Q: What does DFT-r2SCAN give for PdSiSe (space group Pca21)?
A: The a-axis hole mass mh,a is 0.29 m_0, the hole effective mass along the b axis is 0.39 m_0 and the hole mass parallel to the c-axis is 0.57 m_0.

Task: estimate the r2SCAN+rVV10 result for Rb4Au2BiP (space group Amm2).
Answer: hole mass parallel to the c-axis 1.5 m_0, hole effective mass along the b axis 1.6 m_0 and a-axis hole mass mh,a 2.8 m_0